DFT-PBEsol predicts that Na₂PdP [R3m] (remark: metallic, and in good metals electrons carry most of the heat) has a Debye velocity v_D of 2.50 km/s, a maximum sound velocity over all directions of 5.61 km/s, a slowest speed of sound in any crystal direction of 1.82 km/s, an acoustic impedance Z (polycrystal) of 16.3 MRayl and an amorphous limit of the lattice thermal conductivity at room temperature from the Cahill model of 0.65 W/(m·K).

DFT-r2SCAN predicts that NaEuZn₃O₅ [R3m] (remark: the magnetic order is undecided) has a net magnetic moment μ of 0.60 μB per atom.

DFT-HSE06 gives 2H-molybdenum ditelluride a calculated energy band gap of 1.49 eV. As measured, it has a band gap of 1.0 eV (2H, bulk, indirect).

HSEsol gives RbAgSe₂ [P4/mbm] a calculated energy band gap of 1.20 eV.

DFT-PBE predicts that LiBaInP2 [P3m1] has a calculated energy band gap of 0.06 eV.

DFT-r2SCAN gives Gd₄BiO₄Br [P4₂/mmc] a ρ of 8.17 g cm⁻³, an E_hull (compound itself excluded from the hull) of -2 meV/atom and a cohesive energy per atom of 6.14 eV per atom.

DFT-r2SCAN gives Ti₃Ge [Cmcm] a volume per atom of 16.0 Å3/atom.

DFT-HSE06 gives CsFeO2 [Fd-3m] a calculated energy band gap of 4.99 eV.